BN (F-43m, cubic), C on the N site next to S on the N site, charge +1, spin 1/2, about Cs symmetry, nucleus: B with 3 N at 1.56 to 1.59 Å and 1 C at 1.57 Å, 1.57 Å from the atom with the most spin, mean of 2 alike / PBEsol on HSE06 geometries / isotropic ¹¹B hyperfine coupling a -7.30 MHz / axial ¹¹B hyperfine coupling b (A∥ = a + 2b) 1.02 MHz / quadrupole coupling eQVzz/h of ¹¹B -1.37 MHz / net spin on the atom (in its Voronoi cell) 0.001 electrons